First-principles data

FeSi-type RuSi [P213], cobalt dopant on a silicon site, substitution level 1/16
functional: DFT-r2SCAN
remark: doubtful: the moment doesn't fit the electron count, so bands are partly filled on this k-mesh
total spin magnetic moment of the cell: 4.472 μB
largest on-site spin moment: 2.299 μB

Sn3Se4 [R-3m], two-dimensional crystal, 2-layer-thick film
functional: rVV10
remark: doubtful
density of electronic states g(E) within roughly 0.2 eV on either side of the Fermi level: 0.614 states/eV per atom

Ga6As5Sb [Pmm2], neutral arsenic vacancy (site 2 of 3), 24-site supercell, all Δμ = 0 relative to the elemental phases
functional: DFT-r2SCAN
formation energy: 3.44 eV

WTi3C4 [I4/mmm], (100) surface, 10.7 Å film
functional: DFT-r2SCAN
surface energy σ: 1.61 J/m²

ErRu2Sn [I4/mmm]
functional: DFT-HSE06
calculated E_gap: 0.00 eV

ordered In0.2Al0.8As0.4Sb0.6 [Cm]
functional: DFT-r2SCAN
average volume per atom: 27.8 Å3/atom

ScIrAu2 [P4/mmm], neutral Ir-on-Au antisite, 32-atom cell
functional: r2SCAN+SOC
density of electronic states g(E) within roughly 0.4 eV on either side of the Fermi level: 0.292 states/eV per atom

Ra2ZrO4 [I4/mmm]
functional: DFT-PBEsol
lowest optical phonon frequency at Γ (imaginary shown as negative): 66.53 cm⁻¹

Li4OsH6 [R-3c], Ir substituting for Os, 1 in 4
functional: DFT-r2SCAN
average distance from the dopant site to its 6 nearest neighbors: 1.690 angstrom

Nb2CrRuN2 [P4mm]
functional: DFT-r2SCAN
unit cell dimension a: 3.026 angstrom
cell parameter along the c axis: 7.540 angstrom
density: 8.821 g/cm3
mean nearest-neighbour distance: 2.077 angstrom
smallest interatomic separation: 1.991 angstrom

Pb3SnS4 [R-3m], (10-10) face, thickness t = 3.6 Å
functional: DFT-PBEsol
electron affinity χ: 3.85 eV

BaIr [R-3m]
functional: DFT-r2SCAN
largest on-site spin moment: 0.530 μB